Computed values

Within HSE06 on r2SCAN geometries, an O atom (bonded to 3 In and 1 Zn; 2.55 Å from the defect) at interstitial H (charge -1; as H on metal; nearest metals In at 2.0 Å, In at 2.0 Å, In at 2.5 Å, In at 3.0 Å and Zn at 3.1 Å) in amorphous indium gallium zinc oxide with an atomic ratio of In:Ga:Zn = 10:1:1 (remark: such values missed their lab check; a learned potential made the glass; usually not the lowest form at this charge) is found to have a ¹⁷O NMR quadrupolar coupling parameter C_Q of -2.25 MHz.
Substitutional copper on the zirconium site in m-zirconium(IV) oxide was studied in r2SCAN with HSE06 band edges (remark: the carriers may be the host's own; a charge may not be stable; this method missed its lab check), where its highest stable charge state equals 3 e.
gaseous ZnF(OH)⁻ (doublet, anion of: fluoro(hydroxo)zinc) was studied in ωB97X-D3(BJ), where its Hirshfeld partial charge on zinc equals -0.01 e, its Hirshfeld partial charge on fluorine equals -0.52 e, its Hirshfeld charge on the OH ligand equals -0.47 e, its Hirshfeld ρs(Zn) equals 0.86, its Hirshfeld ρs(F) equals 0.06 and its Hirshfeld spin on the coordinated OH group equals 0.08.
Within r2SCAN+rVV10//rev-vdW-DF2, adsorbed AlH(CH₃)I on Al/Sc-terminated Al₃Sc(111) (remark: the same calculation in rev-vdW-DF2 missed its lab check on binding energies; some starts fell apart, so it may be short-lived) is found to have a harmonic Gibbs free energy of adsorption at 10 Pa and 200 °C of -0.73 eV, a harmonic Gibbs free energy of adsorption at 10 Pa and 300 °C of -0.46 eV and a harmonic Gibbs free energy of adsorption at 10 Pa and 400 °C of -0.20 eV.
Within ωB97M-V//ωB97X-D3(BJ), the gas-phase Cl-loss channel [ReO₂Cl₂]⁺ → [ReO₂Cl]⁺ + Cl (remark: not checked against measurements) is found to have a dissociation energy (T = 0 K) of 4.04 eV.
the reaction Mo(PF3)6(g) + 2 SiHCl3(g) + 2 H2(g) → MoSi2(s) + 6 PF3(g) + 6 HCl(g) was studied in r2SCAN+rVV10//rev-vdW-DF2 (remark: this method missed its lab check, putting depositions too far uphill), where its reaction energy (electronic) equals 7.60 eV, its free energy change of the reaction at 200 °C, 1 bar of each gas equals 1.92 eV, its free energy change of the reaction at 300 °C, 1 bar of each gas equals 0.83 eV and its free energy change of the reaction at 400 °C, 1 bar of each gas equals -0.24 eV.
the gas-phase protolysis WCl6 + N2H4 → W(NH2NH)Cl5 + HCl was studied in ωB97X-D3(BJ), where its ΔS‡(298 K, 1 bar) relative to separated reactants on the singlet surface equals -153.1 J/(mol K) and its ΔE_ZPE (singlet TS minus separated reactants) equals -4.2 kJ mol⁻¹.
Within r2SCAN+rVV10, single Zn atom on S-deficient freestanding monolayer 1H-WS₂, one S atom removed from the top surface (where it lands from below) is found to have a q_Bader(Zn) of 0.07 e, a Hirshfeld spin moment of Zn of 0.00 μB, a N↑ − N↓ of 0 μB and a shortest zinc–sulfur distance of 3.35 Å.